DFT results

tetragonal BiZnAu6 (space group No. 123) by r2SCAN -> Bader volume averaged over Au sites 19.5 Å^3, Bader volume averaged over Zn sites 11.6 Å^3, Bader volume averaged over Bi sites 20.7 Å^3
orthorhombic InRu2Nb2 (space group No. 63) by r2SCAN -> Bader volume averaged over Nb sites 14.4 Å^3, Bader volume averaged over Ru sites 18.6 Å^3, Bader volume averaged over In sites 16.2 Å^3
tetragonal Ga5InPd (space group No. 123) by r2SCAN -> Bader volume averaged over Pd sites 20.0 Å^3, Bader volume averaged over In sites 21.2 Å^3, Bader volume averaged over Ga sites 18.5 Å^3
FeWCl5 (space group C2/c) by r²SCAN+U+rVV10 -> Bader volume averaged over Fe sites 10.9 Å^3, Bader volume averaged over W sites 14.6 Å^3, Bader volume averaged over Cl sites 27.4 Å^3
tetragonal Cs3HF2 (space group No. 139) by r²SCAN+rVV10 -> Bader volume averaged over Cs sites 37.1 Å^3, Bader volume averaged over H sites 16.7 Å^3, Bader volume averaged over F sites 18.1 Å^3
Ba3AgRu2O9 (space group P-3m1) by r2SCAN -> Bader volume averaged over Ag sites 14.3 Å^3, Bader volume averaged over Ba sites 22.0 Å^3, Bader volume averaged over Ru sites 9.7 Å^3, Bader volume averaged over O sites 12.3 Å^3
tetragonal AlPt6Ni2 (space group No. 136) by r2SCAN -> Bader volume averaged over Ni sites 10.0 Å^3, Bader volume averaged over Pt sites 17.0 Å^3, Bader volume averaged over Al sites 4.4 Å^3
orthorhombic Cr2Sc5C7 (space group No. 65) by r2SCAN -> Bader volume averaged over Sc sites 10.0 Å^3, Bader volume averaged over Cr sites 11.7 Å^3, Bader volume averaged over C sites 13.0 Å^3